Calculated properties

r2SCAN+rVV10 gives AuAsAt in P-1, #2 a number of electrons in occupied 5d states per Au atom of 9.5, a gold 5d band centre (filled states only, valence band top at zero) of -4.52 eV, a number of electrons in occupied 4s states per As atom of 1.8, an arsenic 4s band centre (filled states only, valence band top at zero) of -10.75 eV, a number of electrons in occupied 4p states per As atom of 3.3 and an arsenic 4p band centre (filled states only, valence band top at zero) of -3.60 eV.
r2SCAN+rVV10 predicts that C6H9N5Pd in P-1, #2 has a number of electrons in occupied 1s states per H atom of 0.6 and a hydrogen 1s band centre (filled states only, valence band top at zero) of -5.98 eV.
r2SCAN+rVV10 predicts that BaYAgS3 in C2/m, #12 has a number of electrons in occupied 4d states per Ag atom of 9.9, a silver 4d band centre (filled states only, valence band top at zero) of -3.33 eV, a number of electrons in occupied 5p states per Ba atom of 6.0, a barium 5p band centre (filled states only, valence band top at zero) of -12.44 eV, a number of electrons in occupied 4d states per Y atom of 1.8 and a number of electrons in occupied 3p states per S atom of 5.0.
r2SCAN predicts that Sc2MgTi in P4/mmm has a number of electrons in occupied 3d states per Sc atom of 2.0, a centroid of the occupied Sc 3d PDOS (E_F = 0) of -1.01 eV, a number of electrons in occupied 3d states per Ti atom of 2.9 and a centroid of the occupied Ti 3d PDOS (E_F = 0) of -0.92 eV.
r2SCAN predicts that K2GdIrO6 in Fm-3m has a number of electrons in occupied 3p states per K atom of 6.0, a centroid of the occupied K 3p PDOS (E_F = 0) of -12.19 eV, a number of electrons in occupied 5d states per Gd atom of 1.3, a centroid of the occupied Gd 5d PDOS (E_F = 0) of -3.07 eV, a number of electrons in occupied 4f states per Gd atom of 7.1 and a centroid of the occupied Gd 4f PDOS (E_F = 0) of -2.77 eV.
r2SCAN predicts that La2Cu3Sn in Fmmm, #69 has a number of electrons in occupied 5d states per La atom of 2.2, a centroid of the occupied La 5d PDOS (E_F = 0) of -2.08 eV, a number of electrons in occupied 4f states per La atom of 0.2, a centroid of the occupied La 4f PDOS (E_F = 0) of -1.57 eV, a number of electrons in occupied 3d states per Cu atom of 9.7 and a centroid of the occupied Cu 3d PDOS (E_F = 0) of -2.96 eV.
r2SCAN+rVV10 gives SrLa2Te4 in Cmcm, #63 a number of electrons in occupied 5d states per La atom of 1.8, a number of electrons in occupied 4f states per La atom of 0.2, a lanthanum 4f band centre (filled states only, valence band top at zero) of -0.99 eV, a number of electrons in occupied 5s states per Te atom of 1.7, a tellurium 5s band centre (filled states only, valence band top at zero) of -9.93 eV and a number of electrons in occupied 5p states per Te atom of 4.8.
r2SCAN predicts that Cu2RhSn in P4/mmm, #123 has a number of electrons in occupied 5p states per Sn atom of 2.9 and a centroid of the occupied Sn 5p PDOS (E_F = 0) of -4.66 eV.
r2SCAN gives ScCuGe in P63mc, #186 a number of electrons in occupied 4p states per Ge atom of 3.5 and a centroid of the occupied Ge 4p PDOS (E_F = 0) of -3.29 eV.
r2SCAN gives Ti6MnGa3 in P21/m, #11 a number of electrons in occupied 3d states per Ti atom of 2.9, a centroid of the occupied Ti 3d PDOS (E_F = 0) of -1.56 eV, a number of electrons in occupied 3d states per Mn atom of 6.0, a centroid of the occupied Mn 3d PDOS (E_F = 0) of -1.65 eV, a number of electrons in occupied 4s states per Ga atom of 1.2 and a centroid of the occupied Ga 4s PDOS (E_F = 0) of -6.94 eV.
r2SCAN+rVV10 predicts that CsRb2AgS2 in Pnnm, #58 has a number of electrons in occupied 5p states per Cs atom of 6.0, a cesium 5p band centre (filled states only, valence band top at zero) of -8.48 eV, a number of electrons in occupied 4p states per Rb atom of 6.0, a rubidium 4p band centre (filled states only, valence band top at zero) of -10.66 eV, a number of electrons in occupied 4d states per Ag atom of 9.8 and a silver 4d band centre (filled states only, valence band top at zero) of -3.33 eV.
r2SCAN gives Ba9Ge3N2 in P-3m1, #164 a number of electrons in occupied 2p states per N atom of 4.7 and a centroid of the occupied N 2p PDOS (E_F = 0) of -2.43 eV.
r2SCAN predicts that Ag4Ga2Al in P-1, #2 has a number of electrons in occupied 4d states per Ag atom of 9.8, a centroid of the occupied Ag 4d PDOS (E_F = 0) of -5.45 eV, a number of electrons in occupied 4s states per Ga atom of 1.3, a centroid of the occupied Ga 4s PDOS (E_F = 0) of -6.28 eV, a number of electrons in occupied 4p states per Ga atom of 2.4 and a centroid of the occupied Ga 4p PDOS (E_F = 0) of -3.84 eV.
r2SCAN+rVV10 gives C13H8O3S in C2/c a number of electrons in occupied 2p states per C atom of 2.8, a carbon 2p band centre (filled states only, valence band top at zero) of -4.33 eV, a number of electrons in occupied 1s states per H atom of 0.7, a hydrogen 1s band centre (filled states only, valence band top at zero) of -5.20 eV, a number of electrons in occupied 2p states per O atom of 4.7 and an oxygen 2p band centre (filled states only, valence band top at zero) of -2.85 eV.
r2SCAN gives CaSc2Pd4Ga in R-3m, #166 a number of electrons in occupied 3d states per Sc atom of 1.7, a centroid of the occupied Sc 3d PDOS (E_F = 0) of -2.47 eV, a number of electrons in occupied 4d states per Pd atom of 9.4, a centroid of the occupied Pd 4d PDOS (E_F = 0) of -3.42 eV, a number of electrons in occupied 4s states per Ga atom of 1.2 and a centroid of the occupied Ga 4s PDOS (E_F = 0) of -6.90 eV.
r2SCAN gives CaPtSi3 in I4mm a number of electrons in occupied 5d states per Pt atom of 9.0, a centroid of the occupied Pt 5d PDOS (E_F = 0) of -4.83 eV, a number of electrons in occupied 3p states per Si atom of 3.0 and a centroid of the occupied Si 3p PDOS (E_F = 0) of -4.19 eV.